DFT results

- Br6 H1 Pd1 (space group C2/m, monoclinic): rMS-RPBEl calculated band gap 0.0 eV
- D022-Mn3Ga: PBEsol+DMFT (remark: not the ground state) calculated band gap 0.0 eV [observed: band gap = 0 eV (tetragonal DO22, a metal, no gap)]